Ba2Sr2Pt2AuZn [P-6m2], (2,2) superlattice | LDA | calculated band gap 0.0 eV
ordered SnSe0.5S0.5 [Pm], (1,1) superlattice | HSE06 | calculated band gap 0.6 eV
PbAt2, sheet, two layers, parallel, At over Pb | HSE06 | calculated band gap 2.5 eV
ordered Al0.5Ga0.5 [C2/m], (4,4) superlattice | r²SCAN | calculated band gap 0.0 eV
β-Co | GW (G0W0@PBEsol) | calculated band gap 0.0 eV; vs experimental value: band gap 0 eV (A1, metallic, no gap)
HfZrNi2Cu2Al2 [P3m1], (1,1) superlattice | HSE06 | calculated band gap 0.0 eV
Ti10VCr [P-62m], (1,1) superlattice | revTPSS | calculated band gap 0.0 eV
SrPd2Ga [Pmmn] | PBEsol | calculated band gap 0.0 eV
Au3InSb2 [I4/mmm] | HSE06 | calculated band gap 0.0 eV
BaSrCu2Si4 [Amm2], 1 + 1 superlattice | HSE06 | calculated band gap 0.0 eV
MoPd2 [I4/mmm] | PBEsol | calculated band gap 0.0 eV
SrTiO3 [Amm2] | TASK | calculated band gap 2.8 eV; vs experimental value: SrTiO3 (cubic perovskite, Pm-3m): band gap 3.1 eV